Crystal & Symmetry & Theory & Remark & net spin moment [μB per atom] \\
\hline
tetragonal Y$_4$BiIn$_3$(AsO$_4$)$_8$ & I$\bar{4}$2m & B3LYP & - & 0.00 \\
tetragonal Tb$_2$RhAl$_4$Si$_2$ & I4/mmm & DFT-r2SCAN & 4f moments left out & 0.00 \\